Crystal & Space group & System & Theory & Remark & Result \\
\hline
B-Nb2O5 & C2/c & Ba on Nb's site & HSE06 & - & nearest-neighbour Ba–O distance, charge state +3 2.50 Å; off-center distance of the Ba dopant, charge state +3 0.60 Å; nearest-neighbour Ba–O distance, charge state +1 2.44 Å; off-center distance of the Ba dopant, charge state +1 0.63 Å; nearest-neighbour Ba–O distance, charge state 0 2.44 Å; off-center distance of the Ba dopant, charge state 0 0.59 Å \\
thermal ALD of RuAl on the Al/Ru-terminated (110) surface of RuAl (first half-cycle RuO$_{4}$, second half-cycle AlH$_{3}$(N(CH$_{3}$)$_{3}$)) & - & doses: 10 Pa for 2 s then 100 Pa for 10 s, with 5 s purges & a mean-field microkinetic model on r²SCAN+rVV10//rev-vdW-DF2 (worse than guessing on published processes) & this model missed its lab check; saturation is unsure, as dense layers rebuild the surface; the slab's lower magnetic state isn't used; the cycles deposit an excess of the co-reactant's metal, with solid Al2O3 favoured; the co-reactant alone keeps depositing its own metal & net Al gain per ALD cycle at a substrate temperature of 100 °C 9500 atoms/nm²; net Ru gain per ALD cycle at a substrate temperature of 100 °C 0.00 atoms/nm² \\